Computed values

low-density amorphous structure of InGaZnO4 at 5.24 grams per cubic centimetre, H atom (of a hydroxyl; nearest O at 0.969 and 2.28 Å; its O has In at 2.22 Å (which has 5 O), In at 2.25 Å (6 O), In at 2.30 Å (5 O)) at interstitial H (charge +1; as a hydroxyl; nearest metals In at 2.6 Å, In at 2.7 Å, In at 2.7 Å, Zn at 2.7 Å and Zn at 3.6 Å); DFT-r2SCAN (remark: such values missed their lab check, which had only other elements; a learned potential made the glass); C_Q(²H): 0.293 MHz; EFG asymmetry parameter η: 0.04